DFT results

* GaGeS (R-3m), holes: r²SCAN+SOC (remark: The undoped crystal's own electrons and holes change the coefficient by 10 μV/K or more up to 10¹⁸ per cm³ at 600 K and up to 10¹⁹ at 900 K, and the second set's often at heavier doping and lower temperature too. Those values, of which some even have their sign reversed, hang on the gap, and on giving electrons and holes the same relaxation time. r2SCAN usually makes a gap too narrow. HSE06 gives these bands a gap of 0.67 eV) 300 K Seebeck coefficient when doped to 1e+18 carriers per cubic centimeter 400 μV/K, 300 K Seebeck coefficient when doped to 1e+19 carriers per cubic centimeter 204 μV/K, 300 K Seebeck coefficient when doped to 1e+20 carriers per cubic centimeter 59 μV/K
* P<sub>2</sub>Se<sub>6</sub>Si (R3): r²SCAN+rVV10 and r²SCAN electron–LO-phonon coupling constant α<sub>e</sub> 0.329, electron polaron stabilization energy 10 meV, m*<sub>pol</sub> (electron) 0.26 m₀, average LO phonon energy 31 meV